La2RuRhP2O2 (P-4m2) by r2SCAN meta-GGA => closest Rh–P contact distance 2.34 Å, closest Ru–P contact distance 2.34 Å, closest La–O contact distance 2.36 Å
YMn2GeC (Cmcm) by r2SCAN meta-GGA => closest Mn–C contact distance 1.87 Å, closest Mn–Ge contact distance 2.48 Å, closest Y–C contact distance 2.64 Å
CrSi2Zr2 (P4/mbm, No. 127) by r2SCAN meta-GGA => nearest-neighbour spacing d(Si–Si) 2.43 Å, closest Cr–Si contact distance 2.57 Å, closest Zr–Si contact distance 2.70 Å
F6InKRb2 (P21/c, No. 14) by r2SCAN meta-GGA => closest In–F contact distance 2.08 Å, closest K–F contact distance 2.56 Å, closest Rb–F contact distance 2.82 Å
Na3O8TiV3 (C2/m, No. 12) by r2SCAN+U => closest Ti–O contact distance 1.96 Å, closest V–O contact distance 2.01 Å, closest Na–O contact distance 2.36 Å
Hf4In5Pd2 (P2/m, No. 10) by r2SCAN meta-GGA => nearest-neighbour spacing d(Pd–Pd) 2.72 Å, closest Hf–Pd contact distance 2.75 Å, closest Pd–In contact distance 2.83 Å, nearest-neighbour spacing d(In–In) 2.98 Å
Sc2MgPd (P4/mmm) by r2SCAN meta-GGA => closest Sc–Pd contact distance 2.86 Å, closest Sc–Mg contact distance 3.13 Å
Al4CoNiSc2 (Amm2, No. 38) by r2SCAN meta-GGA => closest Co–Al contact distance 2.42 Å, closest Ni–Al contact distance 2.42 Å, closest Sc–Co contact distance 2.59 Å, closest Sc–Ni contact distance 2.61 Å
La6O12Rh (R-3, No. 148) by r2SCAN meta-GGA => closest Rh–O contact distance 1.96 Å, closest La–O contact distance 2.33 Å
KSrSnCl5 (C2/c) by r2SCAN+rVV10 => closest Sn–Cl contact distance 2.57 Å, closest Sr–Cl contact distance 2.84 Å, closest K–Cl contact distance 3.08 Å
Fe2La3Ru4 (P-1, No. 2) by r2SCAN meta-GGA => closest Fe–Ru contact distance 2.60 Å, nearest-neighbour spacing d(Fe–Fe) 2.61 Å, closest La–Ru contact distance 2.99 Å
Ga3Pt2Ti3 (P-62m, No. 189) by r2SCAN meta-GGA => closest Ti–Pt contact distance 2.66 Å, closest Ti–Ga contact distance 2.79 Å
Ge4Mg3Sr2Zn (P-4m2, No. 115) by r2SCAN meta-GGA => closest Mg–Ge contact distance 2.61 Å, closest Zn–Ge contact distance 2.69 Å, closest Sr–Ge contact distance 3.42 Å
N34Sc39 (P-3m1, No. 164) by r2SCAN meta-GGA => closest Sc–N contact distance 2.15 Å
Cl12TaTl6 (R-3, No. 148) by r2SCAN+rVV10 => closest Ta–Cl contact distance 2.36 Å, closest Tl–Cl contact distance 2.90 Å
Bi2GaMg4 (P1, No. 1) by r2SCAN meta-GGA => closest Mg–Ga contact distance 2.73 Å, closest Mg–Bi contact distance 2.94 Å, closest Ga–Bi contact distance 2.95 Å
C12H16ClN5O2S (P-1, No. 2) by r2SCAN+rVV10 => closest H–O contact distance 0.99 Å, closest H–N contact distance 1.04 Å, closest C–H contact distance 1.08 Å, closest C–N contact distance 1.31 Å, closest C–O contact distance 1.34 Å, nearest-neighbour spacing d(C–C) 1.38 Å
Sc4Y5 (P63/mcm, No. 193) by r2SCAN meta-GGA => closest Y–Sc contact distance 3.15 Å, nearest-neighbour spacing d(Y–Y) 3.39 Å
6H-perovskite Ba3HoO9Ru2 by r2SCAN meta-GGA => closest Ru–O contact distance 1.93 Å, closest Ho–O contact distance 2.20 Å, closest Ba–O contact distance 2.85 Å
FeNOYb (Pca21, No. 29) by r2SCAN meta-GGA => closest Fe–N contact distance 1.87 Å, closest Fe–O contact distance 2.08 Å, closest Yb–O contact distance 2.20 Å
KO2Pm (R-3m, No. 166) by r2SCAN meta-GGA => closest Pm–O contact distance 2.39 Å, closest K–O contact distance 2.83 Å
Ir3Mo2Zn (P4/mmm, No. 123) by r2SCAN meta-GGA => closest Ir–Zn contact distance 2.66 Å, closest Mo–Ir contact distance 2.68 Å
MnNi3 (Pmmm, No. 47) by r2SCAN meta-GGA => nearest-neighbour spacing d(Ni–Ni) 2.42 Å, closest Mn–Ni contact distance 2.53 Å
Cu5Ga (R32) by r2SCAN meta-GGA => nearest-neighbour spacing d(Cu–Cu) 2.55 Å, closest Cu–Ga contact distance 2.56 Å
NiSbY2 (Amm2, No. 38) by r2SCAN meta-GGA => closest Ni–Sb contact distance 2.72 Å, closest Y–Ni contact distance 2.87 Å
Co2Zr3 (C2/m, No. 12) by r2SCAN meta-GGA => closest Zr–Co contact distance 2.55 Å
AuInCrTe3 (Cmcm) by r2SCAN+rVV10 => closest Au–Te contact distance 2.63 Å, closest Cr–Te contact distance 2.74 Å, closest Au–In contact distance 2.81 Å
CrGe2F6 (C2/c) by r2SCAN+U+rVV10 => closest Ge–F contact distance 1.81 Å, closest Cr–F contact distance 1.99 Å
SiTa (P213, No. 198) by r2SCAN meta-GGA => closest Ta–Si contact distance 2.54 Å
Hf2Ta2Pd (I4/mmm) by r2SCAN meta-GGA => nearest-neighbour spacing d(Ta–Ta) 2.81 Å, closest Hf–Pd contact distance 2.89 Å
In3La2Zn3 (Pmmm, No. 47) by r2SCAN meta-GGA => closest Zn–In contact distance 3.11 Å, closest La–Zn contact distance 3.20 Å
RbCuFeBr5 (P1) by r2SCAN+U+rVV10 => closest Fe–Br contact distance 2.40 Å, closest Cu–Br contact distance 2.41 Å, closest Rb–Br contact distance 3.39 Å